DFT results

Q: What does ωB97M-V/SMD//B3LYP-D4 with no outer waters give for [Ga(NH3)2(OH)(H2O)3]2+ in water (octahedral, singlet)?
A: The HOMO energy is -10.951 eV, the LUMO energy (may be a diffuse state) is 0.249 eV, the continuum solvation energy is -955.3 kJ/mol and the dipole moment (about the center of mass) is 10.46 D.

Task: estimate the ωB97M-V/SMD//B3LYP-D4 with no outer waters result for [Cu(C6H4NO2)(H2O)] in aqueous solution (distorted T-shaped, singlet, ligand bound by 1 carboxyl O and 1 ring N; ligand, in any protonation state: picolinate) (remark: a structure keeps a stray imaginary mode).
Answer: HOMO energy -8.506 eV, LUMO energy (may be a diffuse state) 0.324 eV, continuum solvation energy -128.6 kJ/mol and dipole moment 14.61 D

Task: estimate the ωB97M-V/SMD//B3LYP-D4 with no outer waters result for Co(OH)4²⁻ (aq) (tetrahedral, quartet).
Answer: HOMO energy -8.036 eV, LUMO energy (may be a diffuse state) 0.945 eV, continuum solvation energy -961.9 kJ/mol and dipole moment (about the center of mass) 0.06 D

Q: What does ωB97M-V/SMD//B3LYP-D4 with no outer waters give for [SbCl2(OH)(H2O)] in aqueous solution (seesaw, singlet)?
A: The HOMO energy is -9.901 eV, the LUMO energy (may be a diffuse state) is 0.371 eV, the continuum solvation energy is -85.9 kJ/mol and the dipole moment is 8.53 D.

Q: What does ωB97M-V/SMD//B3LYP-D4 with no outer waters give for HfF3(OH)3²⁻ (aq) (octahedral, singlet)?
A: The HOMO energy is -10.208 eV, the LUMO energy (may be a diffuse state) is 0.926 eV, the continuum solvation energy is -884.0 kJ/mol and the dipole moment (about the center of mass) is 5.76 D.

Task: estimate the ωB97M-V/SMD//B3LYP-D4 with no outer waters result for the aqueous [In(H2PO4)2(H2O)4]⁺ ion (octahedral, singlet, ligand bound by 2 phosphoryl O, protonated at phosphoryl O ×4; ligand, in any protonation state: phosphate).
Answer: HOMO energy -11.155 eV, LUMO energy (may be a diffuse state) 0.102 eV, continuum solvation energy -409.1 kJ/mol and dipole moment (about the center of mass) 15.46 D

Task: estimate the ωB97M-V/SMD//B3LYP-D4 with no outer waters result for [Sn(H2O)6]⁴⁺ in aqueous solution (octahedral, singlet).
Answer: HOMO energy -14.300 eV, LUMO energy (may be a diffuse state) -1.283 eV, continuum solvation energy -3456.5 kJ/mol and dipole moment (about the center of mass) 4.66 D

Q: What does ωB97M-V/SMD//B3LYP-D4 with no outer waters give for [Hf(C2H4NO2)2(OH)2(H2O)] in aqueous solution (pentagonal bipyramidal, singlet, ligand bound by 2 amine N and 2 carboxyl O; ligand, in any protonation state: glycinate)?
A: The HOMO energy is -10.216 eV, the LUMO energy (may be a diffuse state) is 0.655 eV, the continuum solvation energy is -224.0 kJ/mol and the dipole moment is 12.18 D.

Task: estimate the ωB97M-V/SMD//B3LYP-D4 with no outer waters result for the aqueous [Cu(C3H6NO3)(H2O)4]⁺ ion (octahedral, doublet, ligand bound by 1 amine N and 1 carboxyl O, protonated at alcohol O; ligand, in any protonation state: L-serinate).
Answer: HOMO energy -9.959 eV, LUMO energy (may be a diffuse state) -0.456 eV, continuum solvation energy -397.6 kJ/mol and dipole moment (about the center of mass) 16.75 D

Task: estimate the ωB97M-V/SMD//B3LYP-D4 with no outer waters result for [Cu(SO4)(H2O)5] in aqueous solution (octahedral, doublet, ligand bound by 1 sulfuryl O; ligand, in any protonation state: sulfate).
Answer: HOMO energy -9.974 eV, LUMO energy (may be a diffuse state) -0.753 eV, continuum solvation energy -327.4 kJ/mol and dipole moment 27.13 D

Task: estimate the ωB97M-V/SMD//B3LYP-D4 with no outer waters result for aqueous [MoO2(H2PO4)(OH)(H2O)2] (distorted octahedral, singlet, ligand bound by 1 phosphoryl O, protonated at phosphoryl O ×2; ligand, in any protonation state: phosphate).
Answer: HOMO energy -11.225 eV, LUMO energy (may be a diffuse state) -0.128 eV, continuum solvation energy -185.2 kJ/mol and dipole moment 16.55 D

Task: estimate the ωB97M-V/SMD//B3LYP-D4 with no outer waters result for [Si(C6H4NO2)(OH)3] in aqueous solution (trigonal bipyramidal, singlet, ligand bound by 1 carboxyl O and 1 ring N; ligand, in any protonation state: picolinate).
Answer: HOMO energy -10.308 eV, LUMO energy (may be a diffuse state) -0.191 eV, continuum solvation energy -76.8 kJ/mol and dipole moment 8.25 D